First-principles data

At the r2SCAN level, tetragonal HfTaN (P4/nmm) shows a mass density of 14.69 g/cm^3, an E_hull (compound itself excluded from the hull) of 48 meV per atom, a cohesive energy (E_coh) of 7.60 eV atom⁻¹ and a Fermi-level density of states of 0.44 per eV per atom.